Calculated properties

ωB97M-V//ωB97X-D3(BJ) gives the gas-phase dissociative electron attachment e⁻ + SnMe3(SMe) → SnMe3⁻ + SMe (remark: not checked against measurements) a thermodynamic threshold (T = 0 K) of 1.52 eV. r2SCAN-D4//ωB97X-D3(BJ) predicts that the gas-phase DEA pathway from P(SH)2 to the fragment anion SH⁻ and its neutral counterpart P(SH) (remark: not checked against measurements; a ground state's spin is unsure) has a thermodynamic threshold (T = 0 K) of 0.54 eV. PBE0-D3(BJ)//ωB97X-D3(BJ) predicts that dissociative ionization of gaseous HfH2Cl2 into HfH2Cl + Cl⁺ + 2 e⁻ by electron impact (remark: not checked against measurements) has a thermodynamic threshold (T = 0 K) of 18.44 eV. B2GP-PLYP-D3(BJ)//ωB97X-D3(BJ) gives the gas-phase ion-pair formation e⁻ + TiCl2(NMe2) → TiCl(NMe2)⁺ + Cl⁻ + e⁻ (remark: not checked against measurements) a thermodynamic threshold (T = 0 K) of 8.05 eV. ωB97M-V//ωB97X-D3(BJ) gives dissociative ionization of gaseous GaHFCl into GaFCl + H⁺ + 2 e⁻ by electron impact (remark: not checked against measurements) a thermodynamic threshold (T = 0 K) of 16.77 eV. r2SCAN-D4//ωB97X-D3(BJ) gives the fragmentation of an isolated MgCl(NH2) molecule into MgCl⁻ and NH2 upon electron attachment (remark: not checked against measurements) a thermodynamic threshold (T = 0 K) of 1.92 eV. ωB97M-V//ωB97X-D3(BJ) predicts that the gas-phase dissociative ionization e⁻ + Hf(MeCp)Me(OMe) → Hf(MeCp)Me + OCH3⁺ (rearranged) + 2 e⁻ (remark: not checked against measurements; spin-contaminated) has a thermodynamic threshold (T = 0 K) of 12.34 eV. B2GP-PLYP-D3(BJ)//ωB97X-D3(BJ) gives the gas-phase dissociative electron attachment e⁻ + MgMeCl → MgMe + Cl⁻ (remark: not checked against measurements) a thermodynamic threshold (T = 0 K) of 1.33 eV. r2SCAN-D4//ωB97X-D3(BJ) gives the gas-phase DEA pathway from Ta(SH)3 to the fragment anion SH⁻ and its neutral counterpart Ta(SH)2 (remark: not checked against measurements; a ground state's spin is unsure; the neutral has a lower form) a thermodynamic threshold (T = 0 K) of 1.67 eV. r2SCAN-D4//ωB97X-D3(BJ) predicts that the gas-phase DEA pathway from As(SH)2 to the fragment anion SH⁻ and its neutral counterpart As(SH) (remark: not checked against measurements) has a thermodynamic threshold (T = 0 K) of 0.35 eV. PBE0-D3(BJ)//ωB97X-D3(BJ) gives the formation of the Sn(OH)2⁺/F⁻ ion pair in electron collisions with free SnF(OH)2 molecules (remark: not checked against measurements) a thermodynamic threshold (T = 0 K) of 8.98 eV. PBE0-D3(BJ)//ωB97X-D3(BJ) predicts that the gas-phase dissociative electron attachment e⁻ + SiF2(OSiMe3) → SiF2 + OSiMe3⁻ (remark: not checked against measurements) has a thermodynamic threshold (T = 0 K) of 0.99 eV. PBE0-D3(BJ)//ωB97X-D3(BJ) gives the InO + F⁻ channel of DEA to gaseous InOF (remark: not checked against measurements) a thermodynamic threshold (T = 0 K) of 0.60 eV. PBE0-D3(BJ)//ωB97X-D3(BJ) gives the gas-phase ion-pair formation e⁻ + ZnMe(OiPr) → Zn(OiPr)⁻ + CH3⁺ + e⁻ (remark: not checked against measurements) a thermodynamic threshold (T = 0 K) of 11.47 eV. PBE0-D3(BJ)//ωB97X-D3(BJ) predicts that the gas-phase dissociative ionization e⁻ + TiCpBr2 → TiCpBr⁺ + Br + 2 e⁻ (remark: not checked against measurements) has a thermodynamic threshold (T = 0 K) of 10.52 eV. CCSD(T)//ωB97X-D3(BJ) gives the gas-phase dissociative electron attachment e⁻ + TeS → Te⁻ + S (remark: not checked against measurements) a thermodynamic threshold (T = 0 K) of 1.26 eV. PBE0-D3(BJ)//ωB97X-D3(BJ) predicts that the gas-phase dissociative ionization e⁻ + Si(O)HMe → Si(O)H + CH3⁺ + 2 e⁻ (remark: not checked against measurements) has a thermodynamic threshold (T = 0 K) of 13.49 eV. B2GP-PLYP-D3(BJ)//ωB97X-D3(BJ) gives the formation of the Ge(OH)3⁺/Cl⁻ ion pair in electron collisions with free GeCl(OH)3 molecules (remark: not checked against measurements) a thermodynamic threshold (T = 0 K) of 8.23 eV. ωB97M-V//ωB97X-D3(BJ) predicts that the gas-phase ion-pair formation e⁻ + HfCp(OMe)2 → Hf(OMe)2⁺ + Cp⁻ + e⁻ (remark: not checked against measurements) has a thermodynamic threshold (T = 0 K) of 8.62 eV. ωB97M-V//ωB97X-D3(BJ) predicts that the gas-phase dissociative ionization e⁻ + CH2C≡CH → C2H + CH2⁺ + 2 e⁻ (parent molecule: propargyl radical) (remark: not checked against measurements) has a thermodynamic threshold (T = 0 K) of 16.72 eV. ωB97M-V//ωB97X-D3(BJ) gives the gas-phase dissociative electron attachment e⁻ + AlH2(hmds) → AlH(hmds) + H⁻ (hmds: bis(trimethylsilyl)amido) (remark: not checked against measurements) a thermodynamic threshold (T = 0 K) of 2.91 eV. ωB97M-V//ωB97X-D3(BJ) gives the gas-phase dissociative electron attachment e⁻ + Si2H5(NiPr2) → SiH3SiHN(CH(CH3)2)2⁻ + H (parent molecule: (diisopropylamino)disilane) (remark: not checked against measurements) a thermodynamic threshold (T = 0 K) of 2.11 eV. r2SCAN-D4//ωB97X-D3(BJ) predicts that the dissociative attachment of a free electron to RuO2H2 (gas phase, products RuO2H⁻ and H) (remark: not checked against measurements) has a thermodynamic threshold (T = 0 K) of 0.36 eV. PBE0-D3(BJ)//ωB97X-D3(BJ) predicts that the gas-phase ion-pair formation e⁻ + IrCp(PMe3) → Ir(PMe3)⁺ + Cp⁻ + e⁻ (remark: not checked against measurements) has a thermodynamic threshold (T = 0 K) of 7.98 eV.